## triclinic C16H20F12O4 (space group P-1)
r2SCAN+rVV10 results
DOS effective mass m_d* of the conduction band: 2.8 m_0
N_C (300 K): 1.2e+20 cm⁻³
energy distance from the lowest conduction band to the next: 0.20 eV
effective hole mass: 32 m_0
density-of-states mass m_d* for holes: 13 m_0
valence band effective density of states N_v at 300 K: 1.2e+21 cm⁻³